Computed values

According to r2SCAN+D3(BJ), CuBiCl4 (space group C2/m) has a theoretical band gap of 0.8 eV.
At the GW (G0W0 from PBE) level, GaP (+2.4% equibiaxial strain in (001), other strain components zero) shows a theoretical band gap of 1.9 eV. In experiments on unstrained GaP (F-43m), the band gap is 2.26 eV (approximate).
At the GW (G0W0 from PBE) level, zincblende GeC shows a theoretical band gap of 2.3 eV.
At the PBEsol+D3(BJ) level, Hg4SeTe3 (space group P-4m2) shows a theoretical band gap of 0.0 eV.